DFT results

* Pb4Cd2TeSSe4 [C2]: Hartree-Fock (remark: doubtful: it includes the strain energy of another functional's geometry) energy of mixing from Pb2CdSSe2 and Pb2CdTeSe2 in the Imm2 structure -5.063 meV/atom